Computed values

We ran r²SCAN on interstitial O in Ru2Al3 (space group I4/mmm) (another low site, O next to 2 Al and 4 Ru, 1.54 Å from the nearest ideal Al site) and found that its O LVM energy (lowest of 3 modes, fixed host) is 49 meV, its intermediate ħω of the three localized O modes in a rigid host lattice is 49 meV and its highest of the three localised-mode energies of oxygen (frozen host) is 71 meV.
When the gas-phase reaction Y(OH)3 → Y(OH)2 + OH is calculated with a collision-limit estimate on PBE0-D3(BJ) (remark: not checked against measurements), the log10 of an upper bound on the high-pressure rate constant in s⁻¹ at 200 °C is -37.1, the log10 of an upper bound on the high-pressure rate constant in s⁻¹ at 300 °C is -27.5 and the log10 of an upper bound on the high-pressure rate constant in s⁻¹ at 400 °C is -20.8.
When gaseous ZrO2 (name: zirconium dioxide) is calculated with ωB97X-D3(BJ), the center–ligand internuclear distance R(Zr–O) is 1.761 Å and the ∠O–Zr–O is 110 °.
When a carbon atom occupying an oxygen lattice site in HfO₂ (space group P4₂/nmc, no. 137) is calculated with HSE06, the nearest-neighbour C–O distance, charge state +6 is 1.26 Å, the off-center distance of the C dopant, charge state +6 is 1.98 Å, the nearest-neighbour C–Hf distance, charge state -2 is 2.08 Å and the off-center distance of the C dopant, charge state -2 is 0.20 Å.